Simulation summary

| Formula | Symmetry | Method | Result | observed |
|---|---|---|---|---|
| Ta$_3$GdO$_9$ | C2/m | r²SCAN | electron effective mass along the b axis 0.47 m₀; electron effective mass m$_e$* at 2° from a 0.75 m₀; electron effective mass along a direction 2° from the reciprocal axis c* 6.0 m₀ | - |
| Li2SrSbH | Cmcm | r²SCAN | conduction-band effective mass along c 0.50 m₀; electron m* (∥ a) 0.61 m₀; electron effective mass along the b axis 0.74 m₀ | - |
| TiO2 | P3121 | r²SCAN | m$_e$* in the ab plane 1.9 m₀; conduction-band effective mass along c 1.4 m₀ | TiO2 (anatase, I41/amd): electron mass 1 m_e (smallest effective mass, slightly oxygen-deficient), electron mass 1 m_e (approximate) |
| CsZn2TlSb2 | P-3m1 | r²SCAN+rVV10 | m$_e$* in the ab plane 0.24 m₀; conduction-band effective mass along c 0.34 m₀ | - |